Calculated properties

[PBEsol+D3(BJ)] InGa2AlAs4 (Pmm2, No. 25), neutral vacant As site (next to 2 Al and 2 In), periodic cell with 32 atoms (remark: doubtful: the moment doesn't fit the electron count, so bands are partly filled on this k-mesh): cell spin magnetic moment = 0.675 μ_B, largest local magnetic moment (spin contribution) = 0.041 μ_B
[optB88-vdW] CrAlF6 (P-31c, No. 163), neutral vacant F site, periodic cell with 48 atoms: cell spin magnetic moment = 19 μ_B, largest local magnetic moment (spin contribution) = 3.595 μ_B
[r2SCAN+rVV10] Li2MnTeO6 (R3, No. 146), Nb incorporated on the Te sublattice, 1-in-4 replacement: cell spin magnetic moment = 11 μ_B, largest local magnetic moment (spin contribution) = 2.599 μ_B
[LAK] Rb2InBiBr6 (R3, No. 146), Sr incorporated on the Rb sublattice (site 1 of 2), 1-in-6 replacement: cell spin magnetic moment = 1 μ_B, largest local magnetic moment (spin contribution) = 0.579 μ_B
[DFT-r2SCAN] Hf2ZrFe4Ge4 (C2/m), neutral Hf-on-Ge antisite (6-fold site), 33-atom cell: cell spin magnetic moment = 22.94 μ_B, largest local magnetic moment (spin contribution) = 2.607 μ_B
[r2SCAN+rVV10] PbGeI4 (C2/m, No. 12), Al incorporated on the Pb sublattice, dopant: Al, 16.7%: cell spin magnetic moment = 1 μ_B, largest local magnetic moment (spin contribution) = 0.445 μ_B
[mBEEF] Mg6CdZnO8 (Cmmm), Cu substituting for Mg (site 2 of 2), 1 in 12: cell spin magnetic moment = 1 μ_B, largest local magnetic moment (spin contribution) = 0.668 μ_B
[DFT-PBEsol] Sc4Rh2CoPd (R-3m, No. 166), neutral Co-on-Pd antisite, periodic cell with 32 atoms (remark: doubtful): cell spin magnetic moment = 0.587 μ_B
[r2SCAN+D3(BJ)-ATM] CdHg2Zn2Te5 (P1), Sn substituting for Zn (site 2 of 2), 1 in 6: cell spin magnetic moment = 0.000 μ_B, largest local magnetic moment (spin contribution) = 0.000 μ_B
[DFT-r2SCAN] AlTiTaO6 (P42nm), neutral Al vacancy, 36-atom cell (remark: doubtful: the moment doesn't fit the electron count, so bands are partly filled on this k-mesh): cell spin magnetic moment = 2.257 μ_B, largest local magnetic moment (spin contribution) = 0.328 μ_B
[DFT (LDA)] Ag2CdGeS4 (Pmn21, No. 31), vanadium incorporated on the Ag sublattice, 1-in-8 replacement: cell spin magnetic moment = 3.926 μ_B, largest local magnetic moment (spin contribution) = 2.870 μ_B
[DFT-PBEsol] Rb2Mn3Se4 (Ibam, No. 72), neutral interstitial Rb, periodic cell with 36 atoms (remark: not the ground state): cell spin magnetic moment = 59 μ_B, largest local magnetic moment (spin contribution) = 4.292 μ_B
[DFT-PBEsol] chalcopyrite ZnSnAs2 (I-42d), Ta substituting for Zn, 1 in 8 (remark: doubtful: the moment doesn't fit the electron count, so bands are partly filled on this k-mesh): cell spin magnetic moment = 1.667 μ_B, largest local magnetic moment (spin contribution) = 0.587 μ_B
[r2SCAN+rVV10] CaTlI3, Pb incorporated on the Tl sublattice in a sheet, 1-in-6 replacement: cell spin magnetic moment = 1 μ_B, largest local magnetic moment (spin contribution) = 0.452 μ_B
[DFT-PBEsol] LiNbO2 (P63/mmc), Co substituting for Nb, 12.5% Co (remark: doubtful: the moment doesn't fit the electron count, so bands are partly filled on this k-mesh): cell spin magnetic moment = 3.625 μ_B, largest local magnetic moment (spin contribution) = 2.268 μ_B
[SOGGA] calcium metasilicate-walstromite, Cu incorporated on the Ca sublattice (site 3 of 3), 1-in-6 replacement: cell spin magnetic moment = 0.999 μ_B, largest local magnetic moment (spin contribution) = 0.578 μ_B